compound & case & functional & remark & result \\
\hline
oxidation of the Ge–Sn bond in the GeSn cluster model GeH2(OH)-SnH3 by H2O2 in aqueous solution & 3 further explicit waters, etchant at 1 mol/L, multistep oxidation & ωB97M-V/SMD//B3LYP-D4 & this method missed its lab check & overall free-energy barrier ΔG‡ (25 °C, largest climb from the reactants or any earlier minimum) 128.2 kJ mol⁻¹; per-bond log10 TST rate (rate in s⁻¹) for 1 M etchant at T = 25 °C -9.7; Eyring log(k2/M⁻¹ s⁻¹) per bond at 25 °C and infinite dilution -9.7 \\
water-induced Ge–Si bond scission in aqueous Ge(SiH3)(OH)F-SiH3 (a molecular model of SiGe) & 3 further explicit waters, in pure water, associative path & LC-ωPBE-D3(BJ)/SMD//B3LYP-D4 & this method missed its lab check; ωB97M-V's barriers for Ge and SiGe are far above those from measured etch rates & overall free-energy barrier ΔG‡ (25 °C, largest climb from the reactants or any earlier minimum) 168.2 kJ mol⁻¹; log10 of the Eyring rate constant per bond (s⁻¹) in pure water at 25 °C -16.7 \\
aqueous-phase Si–Ge bond scission by HF + H3O⁺ in the SiGe model cluster Si(GeH3)2(OH)-GeH3 & 3 further explicit waters, etchant at 1 mol/L, its parts already together, associative path & PBE0-D3(BJ)/SMD//B3LYP-D4 & this method missed its lab check; ωB97M-V's barriers for Ge and SiGe are far above those from measured etch rates & overall free-energy barrier ΔG‡ (25 °C, largest climb from the reactants or any earlier minimum) 109.9 kJ mol⁻¹; log10 of the per-bond transition state theory rate in s⁻¹ at 25 °C with 1 M preformed etchant complex -6.5 \\
the aqueous oxidation of the Si-Si bond of Si(OH)2-Si on an edge of a ten-atom cage cut from silicon and capped with H, as on a (100) face (a cluster model of silicon) by H2O2 with HCl & 3 further explicit waters, etchant at 1 mol/L, its parts already together, multistep oxidation & ωB97M-V/SMD//B3LYP-D4 & this method missed its lab check & overall free-energy barrier ΔG‡ (25 °C, largest climb from the reactants or any earlier minimum) 98.9 kJ mol⁻¹; log10 of the per-bond transition state theory rate in s⁻¹ at 25 °C with 1 M preformed etchant complex -4.5 \\
the aqueous cleavage of the Y-O bond of Y(OH)2(H2O)-OY(OH)2(H2O) (a cluster model of Y2O3) by HCl & 3 further explicit waters, etchant at 1 mol/L, its parts already together, a path on which the metal first binds the new group & r²SCAN-D4/SMD//B3LYP-D4 & this method missed its lab check; the metal has fewer neighbors than in many solids, so may react far more easily than its film; the metal may hold too few waters; ωB97M-V's barriers on metals are below measured ones; forms with a further bridge, which can be much lower, were left out & overall free-energy barrier ΔG‡ (25 °C, largest climb from the reactants or any earlier minimum) 41.5 kJ mol⁻¹; log10 of the per-bond transition state theory rate in s⁻¹ at 25 °C with 1 M preformed etchant complex 5.5 \\
aqueous cleavage of the Hf-O bond of Hf(OH)3-OY(OH)2(H2O) (a cluster model of doped or mixed HfO2) by F⁻ & 3 further explicit waters, etchant at 1 mol/L, a path on which the metal first binds the new group & PBE0-D3(BJ)/SMD//B3LYP-D4 & this method missed its lab check; the metal has fewer neighbors than in many solids, so may react far more easily than its film; the metal may hold too few waters; ωB97M-V's barriers on metals are below measured ones; forms with a further bridge, which can be much lower, were left out & overall free-energy barrier ΔG‡ (25 °C, largest climb from the reactants or any earlier minimum) 42.2 kJ mol⁻¹; per-bond log10 TST rate (rate in s⁻¹) for 1 M etchant at T = 25 °C 5.4 \\
Si–N bond cleavage by H3PO4 together with H3O⁺ in the silicon nitride cluster model Si(OH)3-N(SiH3)2 in aqueous solution & 3 further explicit waters, etchant at 1 mol/L, its parts already together, associative path & r²SCAN-D4/SMD//B3LYP-D4 & this method missed its lab check; ωB97M-V's Si-N barriers are far below those from measured etch rates & overall free-energy barrier ΔG‡ (25 °C, largest climb from the reactants or any earlier minimum) 62.1 kJ mol⁻¹; log10 of the per-bond transition state theory rate in s⁻¹ at 25 °C with 1 M preformed etchant complex 1.9 \\
aqueous cleavage of the Si-O bond of Si(OH)3-OGe(OH)3 (a cluster model of SiGe's oxide) by two HF & 3 further explicit waters, etchant at 1 mol/L, its parts already together, associative path & PBE0-D3(BJ)/SMD//B3LYP-D4 & this method missed its lab check; a lower path may exist & overall free-energy barrier ΔG‡ (25 °C, largest climb from the reactants or any earlier minimum) 51.9 kJ mol⁻¹; log10 of the per-bond transition state theory rate in s⁻¹ at 25 °C with 1 M preformed etchant complex 3.7 \\